[r²SCAN] MgZn4O5 (P3m1), (10-10) surface: surface energy = 1.2 J/m2
[r²SCAN] SrLa4Pt4 (I4/m): volume = 31 Å³/atom
[r²SCAN] Ba2VN3 (barium vanadium nitride) (#64): density = 5.51 g/cm³, energy above competing phases = -181 meV/atom, cohesive energy = 5.15 eV/atom
[r²SCAN] In17CrMo3O36 (P1): volume = 12 Å³/atom
[r²SCAN] intermetallic RuBe3(112) (#139): surface energy = 2.3 J/m2
[HSE06] Pb3GeTe4 (P4/mmm): theoretical band gap = 0.9 eV
[r²SCAN] intermetallic MoPt2(110) (#71): work function = 5.2 eV
[r²SCAN] Ag2HgSiSeS3 (Pc): density = 5.55 g/cm³, energy above competing phases = 23 meV/atom, cohesive energy = 3.18 eV/atom
[r²SCAN] intermetallic Mg5Zr3 (#123): shear modulus = 34 GPa, Young's modulus = 85 GPa
[r²SCAN] LiTi4N5 (lithium titanium nitride) (#87): net magnetic moment = 0.0 μB/atom
[the study of a defect in HSE06 (on r²SCAN's structures)] HfZr3O8 (P1), V on Hf's site: defect's donor level by HSE06, below the conduction-band bottom = 3.82 eV, defect's acceptor level by HSE06, above the valence-band top = 2.45 eV, defect's deepest level by HSE06, from the nearer band edge = 2.45 eV
[HSE06] Ba2MnB6O12 (#148): theoretical least direct gap = 5.31 eV, theoretical band gap with spin-orbit coupling = 5.06 eV
[r²SCAN] Y2FeSbO7 (#74): bulk modulus = 187 GPa
[r²SCAN] Zr5NiSb9 (zirconium nickel antimonide) (#85): density = 7.71 g/cm³, energy above competing phases = 29 meV/atom, cohesive energy = 4.36 eV/atom, states at Fermi level = 0.39 per eV per atom
[HSE06 with spin-orbit coupling] Hg2CdTeSe2 (#36): band gap with spin-orbit coupling in HSE06 = 0.28 eV, split-off energy of the valence edge in HSE06 = 0.550 eV, spin splitting at the valence edge in HSE06 = 0.000 meV, linear coefficient of the valence edge's spin splitting in HSE06 = 0.29 eV Å, share of Rashba's pattern in the valence edge's spins in HSE06 = 99 %, share of the valence edge's spins on one axis in HSE06 = 61 %
[r²SCAN] intermetallic Co3Pd5 (#123): volume = 14 Å³/atom